Formula & Symmetry & Functional & Computed band gap [eV] \\
\hline
chalcopyrite BeSnAs$_2$ & - & HSE06 & 1.3 \\
AgCdScI$_6$ & P312, #149 & HSE06 & 1.9 \\
SrCaHg$_2$ & Fm$\bar{3}$m, #225 & PBEsol & 0.0 \\
SrSn2Se3 & P-3m1 & HSE06 & 0.8 \\
HgTaO$_3$ & Amm2, #38 & HSE06 & 0.0 \\
Rb$_2$HgSnS$_4$ & I$\bar{4}$2m, #121 & r2SCAN & 2.3 \\
MgHgCl3 & Immm & HSE06 & 2.1 \\
BeICl & I4$_1$/acd, #142 & HSE06 & 5.6 \\